diamond cubic Si, Re substitutional, charge +1, spin 1, about Td symmetry, nucleus: Si with 4 Si at 2.35 to 2.36 Å, 4.54 Å from the atom with the most spin, mean of 12 alike by PBEsol on HSE06 geometries (remark: another electronic state than HSE06's; not a gapped ground state in this method; the isotropic part lacks core polarization) -> Si-29 contact hyperfine constant 0.41 MHz, anisotropic ²⁹Si hyperfine constant b (A∥ = a + 2b) -0.13 MHz
low quartz (O₂Si), Pt atom occupying a Si lattice site, charge +1, spin 1/2, about C2 symmetry, nucleus: Si with 4 O at 1.59 to 1.68 Å, 3.13 Å from the atom with the most spin, mean of 2 alike by PBEsol on HSE06 geometries (remark: the ground state is unsure; the isotropic part lacks core polarization) -> Si-29 contact hyperfine constant 1.19 MHz, anisotropic ²⁹Si hyperfine constant b (A∥ = a + 2b) -0.41 MHz
β-N₄Si₃ (P6₃/m), C atom occupying a N lattice site adjacent to a C atom occupying a Si lattice site, charge +2, spin 1/2, on the N site with 3 Si at a mean 1.73 Å, about Cs symmetry, nucleus: Si with 3 N at 1.73 to 1.77 Å and 1 C at 1.95 Å, 1.95 Å from the atom with the most spin by PBEsol on HSE06 geometries (remark: the isotropic part lacks core polarization) -> Si-29 contact hyperfine constant 37.8 MHz, anisotropic ²⁹Si hyperfine constant b (A∥ = a + 2b) 1.76 MHz
4H-CSi, F atom occupying a C lattice site adjacent to a vacant Si site, 4H polytype, charge -2, spin 1/2, on the hexagonal site of Si and the quasi-cubic site of C, about C1 symmetry, nucleus: Si with 4 C at 1.83 to 1.92 Å, 1.83 Å from the atom with the most spin by PBEsol on HSE06 geometries (remark: the isotropic part lacks core polarization) -> Si-29 contact hyperfine constant 20.7 MHz, anisotropic ²⁹Si hyperfine constant b (A∥ = a + 2b) 0.49 MHz
HfSiO4 (I41/amd), Si on Hf's site, charge -1, spin 1/2, about C1 symmetry, nucleus: Si with 3 O at 1.74 to 1.78 Å, part of the defect and with the most spin by PBEsol on HSE06 geometries (remark: the isotropic part lacks core polarization) -> Si-29 contact hyperfine constant -2482 MHz, anisotropic ²⁹Si hyperfine constant b (A∥ = a + 2b) -43.1 MHz
sinoite (N₂OSi₂), vacant N site, charge -2, spin 1/2, about C1 symmetry, nucleus: Si with 1 O at 1.72 Å, 2 N at 1.88 to 1.98 Å and 2 Si at 2.36 to 2.37 Å, with the most spin by DD-PBE0 on HSE06 geometries (remark: the isotropic part lacks core polarization) -> Si-29 contact hyperfine constant -435 MHz, anisotropic ²⁹Si hyperfine constant b (A∥ = a + 2b) -24.0 MHz